First-principles data

With r2SCAN, we obtain for Ag2CuIn in P3m1 (at 2 GPa) a lattice parameter a of 2.961 Å, a c-axis length of 27.49 Å, a ρ of 9.408 g/cm³, an avg. NN distance r_NN of 2.768 Å, a minimum first-shell coordination distance d_min of In of 2.738 Å and a first-shell In bond distance (max.) of 3.062 Å.